Calculated properties

According to PBEsol + Landauer transport, N at the Σ19 (331)[1-10] symmetric tilt CSL boundary in fcc Cu (interstitial dopant, areal concentration 0.9×10¹⁸ m⁻²) (remark: the same calculation in r2SCAN missed its lab check on pure metals' clean boundaries; may not be converged) has a change in specific resistance relative to the clean grain boundary of 0.102 fΩ m², an areal resistance of 0.354 fΩ m², a ⟨R⟩, average electron reflection probability of 29.1 % and a G/A (Landauer) of 0.8207 ×10¹⁵ S/m².
According to HSE06 ΔSCF on r2SCAN+rVV10 geometries, a C atom (bonded to 3 H and In; one of 2 alike) of intact adsorbed InMe2(OiPr) on α-cristobalite SiO2 (101) with silanol number α_OH = 4.9 nm⁻² (single silanols) (0.61 nm⁻² coverage) (remark: its lab check passed, but had no case like this; at best metastable, as a reacted form is lower) has a C 1s binding energy (referenced to the vacuum level of the adsorbate-free surface, calibrated to one measured line) of 289.37 eV.
According to r2SCAN meta-GGA, an O atom (bonded to 2 Ga and 1 Zn; 2.54 Å from the defect) at an O vacancy with one H 3.5 Å away (charge -1; as H on metal; the missing O was bonded to 2 Ga and 1 Zn; the metals nearest to the vacant site are Ga at 1.3 Å, Ga at 1.8 Å, Zn at 2.1 Å, Ga at 3.2 Å and Ga at 3.5 Å) in amorphous Ga-Zn-O with Ga:Zn = 2:1 (remark: such values missed their lab check; a learned potential made the glass; metals trap two of the electrons) has a C_Q (e²qQ/h) of ¹⁷O of 4.22 MHz and a η_Q of 0.69.
At the r2SCAN ΔSCF level, F in an interstitial position adjacent to Si-site Ge in 4H-silicon carbide (4H polytype, charge -1, on the Si site with 4 C at 1.88 to 1.89 Å, atom: C with 3 Si at 1.83 to 1.93 Å, 1 Ge at 1.98 Å and 1 F at 2.27 Å, 2.0 Å from the defect) (remark: such values missed their lab check) shows a C 1s core-level shift relative to the same site in the perfect crystal of -0.57 eV, a C 1s XPS chemical shift vs. the mean of all carbon sites in the defect-free crystal of -0.59 eV, an initial-state C 1s binding-energy shift with respect to the corresponding site in the pristine crystal of -0.44 eV and a core-hole screening component of the carbon 1s XPS chemical shift vs. the same crystallographic site in the defect-free crystal of -0.13 eV.
At the RPBE on r2SCAN geometries level, dissolved Pd in TaN (P-6m2) (rich limits set by the pure elements or spontaneous vacancies, ignoring other compounds) (remark: the same calculation in r2SCAN missed its lab check; this route is in doubt) shows a Q (V_N mechanism, equilibrium, Ta-rich, from the most stable site) of 8.52 eV and an equilibrium activation energy for diffusion by the N vacancy mechanism, relative to its most stable site (N-rich limit) of 14.19 eV.
According to transition-state theory on rev-vdW-DF2//r2SCAN+rVV10, the etch step (*N)2(*NH)Si(NH2) + HCl(g) → (*N)2(*NH)SiCl + NH3(g) (HCl replacing NH2) on amorphous Si3N4 with NH2 and NH surface densities of 4.3 and 4.3 nm⁻² (initial d(Si-N) = 1.71, 1.71, 1.81, 1.85 Å at the reacting Si, 1.71 Å bond broken, cell area 1.16 nm²) (remark: r2SCAN+rVV10 missed its lab check on barriers; a higher saddle may lie on the way; a proton is already shared or passed in the adsorbed state; its edge-sharing tetrahedra may be unusually reactive; one patch of a glass that a learned potential made; one site of one small amorphous model; the saddle covers only a later part of the step; the surface is metastable, as it has a lower form) has a log₁₀ of the surface reaction rate constant k (s⁻¹) from the adsorbed state at 25 °C of -13.4, a log₁₀ of the surface reaction rate constant k (s⁻¹) from the adsorbed state at 250 °C of -2.2 and a log₁₀ of the surface reaction rate constant k (s⁻¹) from the adsorbed state at 600 °C of 3.8.
At the rev-vdW-DF2 level, N2H4* → 2 NH2* on C6H6-precovered Mo(110) (1.1 C6H6/nm²) (periodic surface cell of 1.75 square nanometres) (remark: this method missed its lab check on clean surfaces' barriers; any barrier to entering the layer is left out) shows an E_a,app (from the gas-phase reactant) of -1.11 eV.
At the harmonic transition-state theory on rev-vdW-DF2 level, the Si3H8* → SiH3SiHSiH3* + H* step on PtSi(011) with Si termination, axes b < a < c, and 5.1 F per nm² preadsorbed (periodic surface cell of 1.58 square nanometres) (remark: this method missed its lab check on clean surfaces' barriers; it may split as it lands) shows a decadic logarithm of the forward rate coefficient in s⁻¹ at 200 °C of 8.7, a decadic logarithm of the forward rate coefficient in s⁻¹ at 300 °C of 9.4 and a decadic logarithm of the forward rate coefficient in s⁻¹ at 400 °C of 9.8.
According to r2SCAN meta-GGA, Sc migration by the vacancy mechanism in MoSi2 (I4/mmm) (on Mo's site, paired with a vacancy of Mo, rich limits set by the pure elements or spontaneous vacancies, ignoring other compounds) (remark: this method missed its lab check; may not be converged with the cell's size; an upper bound; diffusion in real samples may be far faster) has a Q with thermal equilibrium vacancies (Mo-rich limit) of 10.09 eV and a Q with thermal equilibrium vacancies (Si-rich limit) of 8.68 eV.
According to PBEsol ΔSCF on r2SCAN+rVV10 geometries, a Si atom (bonded to 3 O and C) of intact adsorbed (3-aminopropyl)triethoxysilane on Ru(0001) surface with a 1/4 ML p(2×2) oxygen adlayer in hcp hollow sites (0.57 nm⁻² coverage) (remark: not checked against measurements) has a core-level Si 2p3/2 binding-energy shift (relative to Si bonded to 3 O and C in gaseous APTES, after adding the adsorbate-free surface's work function) of 0.77 eV.
At the r2SCAN meta-GGA level, an SnS-type monolayer of Si2STe (Si and S above, Si and Te below) (in a form that is relaxed from a start with the two planes slid opposite ways, and the metals close together between the chalcogens, on the polar form's lattice) (remark: not checked against measurements; the gap closes away from the polar form, so it's sensitive to the k-mesh) shows a total energy with respect to the polar structure of -539.90 meV per 4-atom cell.
At the RPBE//rev-vdW-DF2 level, the reaction SiH2Cl2* → SiHCl2* + H* on Ru/Si-terminated CsCl-type RuSi(110) precovered with 3.1 PF3 per nm² (0.97 nm² cell) shows a reverse barrier height, E_b,rev, from products at infinite separation on the surface of 0.32 eV, an E_a,app (from the gas-phase reactant) of 0.31 eV and a TS energy shift, covered minus clean surface, gas-referenced of 0.76 eV.
At the r2SCAN on HSE06 geometries level, Ti-site Y adjacent to O-site N in anatase titanium dioxide (charge -1, spin 1/2, about C2v symmetry, nucleus: Y with 5 O at 2.12 to 2.24 Å and 1 N at 2.34 Å, part of the defect, 2.34 Å from the atom with the most spin) (remark: this charge is never the stable one; the isotropic part lacks core polarization) shows an A_iso(⁸⁹Y) of 3.43 MHz and an A_dip(⁸⁹Y) (A∥ = A_iso + 2A_dip) of -0.76 MHz.
According to rev-vdW-DF2, the band of the bend of SiH bonded to two Ge and Si (the lower in wavenumber of 2 such; one mode per cell) at the reacting site before the step Cl* + H* → HCl(g) (at neighbouring atoms of two dimers in one row (Si-Cl and Si-H)) on otherwise clean Si0.25Ge0.75(001)-2×1 (slab model with a cell area of 2.5 nm²) (remark: not checked against measurements) has an out-of-plane IR intensity per cell of 0.0 km/mol.
According to harmonic transition-state theory on rev-vdW-DF2, the reaction Al(CH3CH(CH2)CH3)3Cl* → Al(CH3CH(CH2)CH3)3* + Cl* on Al/Cu-terminated η2-CuAl(001) (axes b < c < a) (remark: this method missed its lab check on barriers) has a decadic logarithm of the forward rate coefficient in s⁻¹ at 200 °C of 6.5, a decadic logarithm of the forward rate coefficient in s⁻¹ at 300 °C of 7.7 and a decadic logarithm of the forward rate coefficient in s⁻¹ at 400 °C of 8.5.
According to r2SCAN on HSE06 geometries, a vacant O site adjacent to Hf-site W in baddeleyite-type hafnium oxide (charge -2, spin 1, on the O site with 3 Hf at a mean 2.08 Å, about C1 symmetry, nucleus: Hf with 6 O at 2.06 to 2.38 Å and 1 W at 2.75 Å, 2.75 Å from the atom with the most spin) (remark: the ground state is unsure) has a ∫(ρ↑ − ρ↓) dV over the atom's Voronoi cell of 0.029 electrons.
According to HSE06 on r2SCAN geometries, an O atom (bonded to 2 Ga and 1 Zn at 1.79 to 1.97 Å) in amorphous In-Ga-Zn oxide (In:Ga:Zn = 1:4:1) (defect-free, quenched sample 6) (remark: such values missed their lab check; a learned potential made the glass; the sign means little, as η is near 1) has a C_Q (e²qQ/h) of ¹⁷O of -4.01 MHz.
At the RPBE//rev-vdW-DF2 level, IrCp adsorbed on Ir(111) precovered with 3.9 N per nm² (periodic surface cell of 1.03 square nanometres) (remark: the same calculation in rev-vdW-DF2 missed its lab check on clean surfaces) shows a formation energy relative to Ir(s), CH4(g) and H2(g) of 6.29 eV and an adsorption energy penalty vs. the clean surface (positive = weaker binding) of 0.23 eV.
According to HSE06 hybrid DFT, H in an interstitial position adjacent to S on a lattice site in diamond cubic silicon (Fd-3m) (charge 0, spin 1/2, about C3v symmetry, nucleus: Si with 1 S at 2.33 Å and 3 Si at 2.34 to 2.35 Å, with the most spin, mean of 3 alike) (remark: the cell is far too small for this state) has a ∫(ρ↑ − ρ↓) dV over the atom's Voronoi cell of 0.086 electrons, a s contribution to the site's PAW-sphere spin magnetisation of 0.004 electrons, a net p-electron spin within the atom's projector augmented-wave sphere of 0.025 electrons and an integrated d spin density inside the atomic PAW sphere of 0.001 electrons.
At the r2SCAN meta-GGA level, a Zn atom (bonded to 4 O; 3.54 Å from the defect) at two interstitial H from a split H2 (charge 0; as one H on metal and a hydroxyl; the metals nearest to either H are Zn at 1.7 Å, Zn at 1.7 Å, Zn at 2.3 Å, Zn at 2.4 Å and Zn at 2.6 Å) in amorphous In-Zn-O with In:Zn = 1:5 (remark: such values missed their lab check; a learned potential made the glass) shows a ⁶⁷Zn C_Q of -15.7 MHz and a η_Q of 0.87.
According to HSE06 hybrid DFT, interstitial Ti in zinc-blende GaAs (F-43m) (charge +2, spin 1, about C3v symmetry, nucleus: Ga with 4 As at 2.38 to 2.56 Å and 1 Ti at 2.66 Å, 2.66 Å from the atom with the most spin, mean of 3 alike) has a ∫(ρ↑ − ρ↓) dV over the atom's Voronoi cell of 0.021 electrons, a s contribution to the site's PAW-sphere spin magnetisation of -0.005 electrons, a net p-electron spin within the atom's projector augmented-wave sphere of -0.003 electrons and an integrated d spin density inside the atomic PAW sphere of 0.018 electrons.
At the HSE06 hybrid DFT level, Al-site Ge adjacent to O-site C in corundum (alumina) (charge +1, spin 1, about C1 symmetry, nucleus: Al with 5 O at 1.84 to 1.97 Å and 1 C at 1.98 Å, 1.98 Å from the atom with the most spin) shows an e²qQ/h of ²⁷Al of -5.30 MHz, a quadrupolar asymmetry parameter η_Q of 0.60, a ∫(ρ↑ − ρ↓) dV over the atom's Voronoi cell of 0.046 electrons, a s contribution to the site's PAW-sphere spin magnetisation of 0.004 electrons, a net p-electron spin within the atom's projector augmented-wave sphere of 0.015 electrons and an integrated d spin density inside the atomic PAW sphere of 0.012 electrons.
According to r2SCAN meta-GGA, an O atom (bonded to 2 In and 1 Ga; 3.47 Å from the defect) at interstitial H (charge -1; as a hydroxyl; nearest metals In at 2.8 Å, In at 2.9 Å, Ga at 2.9 Å, In at 3.0 Å and In at 3.1 Å) in amorphous In-Ga-O with In:Ga = 2:1 (remark: such values missed their lab check; a learned potential made the glass; metals trap two of the electrons, and in HSE06 such forms are almost never as stable as charge +1; includes a lasting rearrangement of the glass) has a C_Q (e²qQ/h) of ¹⁷O of 2.93 MHz and a η_Q of 0.53.
According to optB88-vdW//rev-vdW-DF2, the reaction Ru(C2H5)F4* + H* → RuF4* + C2H6* on Al/Ru-terminated RuAl(110) (remark: the same calculation in rev-vdW-DF2 missed its lab check; only an estimate, as no saddle converged) has an activation energy relative to the separately adsorbed reactants of 1.96 eV.
At the HSE06 ΔSCF on r2SCAN geometries level, H in an interstitial position adjacent to Ga-site Li in beta-gallium oxide (C2/m) (charge -1, on the Ga site with 4 O at 1.84 to 1.87 Å, atom: O with 1 H at 0.97 Å, 2 Ga at 1.99 Å and 1 Li at 2.05 Å, 1.0 Å from the defect) (remark: such values missed their lab check) shows an O 1s core-level shift relative to the same site in the perfect crystal of 1.22 eV and an O 1s XPS chemical shift vs. the mean of all oxygen sites in the defect-free crystal of 0.98 eV.
According to rev-vdW-DF2//r2SCAN+rVV10, the reaction O-H* + O-Mg(EtCp)* → (O)2Mg* + EtCpH (later ligand exchange; following O-H* + Mg(EtCp)2 → O-Mg(EtCp)* + EtCpH; the grafted Mg is bonded to one O and two OH of the surface) on hydroxylated MgO(111), with 13.1 bridging OH per nm² (computational cell spanning 0.91 nm^2) (remark: not checked against measurements) has a ΔE_rxn (to separated products) of 2.49 eV.
At the RPBE//rev-vdW-DF2 level, the CH3 adsorbate on a CoSi(100) slab with Co/Si termination and 1.9 preadsorbed C5H5 per nm² (periodic surface cell of 1.56 square nanometres) (remark: the same calculation in rev-vdW-DF2 missed its lab check on clean surfaces) shows a chemisorption or physisorption energy (negative if bound) of -1.64 eV.
At the r2SCAN+rVV10 level, the ligand transfer F* + SiBr4 → Br* + SiFBr3, which hands Br to a top Sc atom (originally bonded to 5 F) on ScF3(100) at its fivefold site (1.62 nm² cell) (remark: not checked against measurements) shows an E(most strongly bound state found) − E(separated reactants) of -1.40 eV and a ΔE_reaction, most strongly bound state found to noninteracting products of 0.82 eV.
At the rev-vdW-DF2//r2SCAN+rVV10 level, the etch reaction CaF2(s) + HCOOH(g) → CaF(HCOO)(g) + HF(g) of CaF2(s) (Fm-3m) (remark: only r2SCAN+rVV10 has a lab check's verdict) shows an overall reaction energy per atom removed of 3.77 eV.
At the RPBE level, a Si DB backed by three Si atoms near the Si(001)/HfSiO4 interface (0.6 Å into the Si from interface 1, the upper (001) face of Si against HfSiO4, total charge 0, reaction: Si• + H2S → Si-SH + H) (remark: one path at one site in one model; a route with other bond changes is lower; the released atom ends up bonded, not free; an end point may not be fully relaxed; more than one step, with one saddle converged; the path dips below its start; not checked against measurements) shows an E_a,fwd of 0.45 eV.
According to r2SCAN meta-GGA, a Ga atom (neighbours O at 1.95, 1.95, 1.97 and 2.11 Å; H at 1.58 Å; nearest metal Zn at 2.87 Å; 1.58 Å from the defect) at an O vacancy holding two H (charge 0; as two H on metals; the missing O was bonded to 1 In, 1 Ga and 1 Zn; nearest metals Zn at 1.8 Å, Ga at 2.1 Å, In at 2.6 Å, Ga at 3.1 Å and Ga at 3.2 Å) in amorphous multicomponent oxide with In, Ga and Zn cations in a mole ratio of 1:2:1 (remark: not checked against measurements; a learned potential made the glass; with the core hole its sign may differ) has a Ga 1s binding energy shift in the initial-state approximation, relative to the Ga mean in the pristine film of 0.37 eV and a Ga 1s binding energy shift without final-state effects, relative to the same atom in the absence of the defect of 0.10 eV.
At the HSE06-D3(BJ)//r2SCAN+rVV10 level, the reaction F* + H* → HF(g) (recombinative desorption) at two top atoms that face each other across a trough (Ge-F and Ge-H) on otherwise hydrogen-terminated Ge(110) surface (1.36 nm² simulation cell) (remark: r2SCAN+rVV10 missed its lab check on barriers; no saddle was found) shows an activation energy E_a of 1.99 eV.